Calculated properties

We ran HSE on the (B_{Si}–Cuᵢ) defect complex in quartz (SiO₂) (P3₂21) (charge +1, spin 1/2, about C1 symmetry, nucleus: Cu with 3 O at 1.84 to 2.00 Å and 1 B at 2.53 Å, part of the defect and with the most spin) (remark: transition-metal guests' couplings missed their lab check; much of the isotropic part may be the PAW potential's error; the orbital term is left out, and may be large) and found that its copper-63 isotropic hyperfine parameter is 2.96 MHz.
We ran r²SCAN on HSE06 geometries on Cu on Al's site in α-Al2O3 (R-3c) (charge -1, spin 1/2, about C1 symmetry, nucleus: Cu with 6 O at 1.92 to 2.16 Å, part of the defect and with the most spin) (remark: transition-metal guests' couplings missed their lab check; much of the isotropic part may be the PAW potential's error; the orbital term is left out, and may be large) and found that its copper-63 isotropic hyperfine parameter is -215 MHz.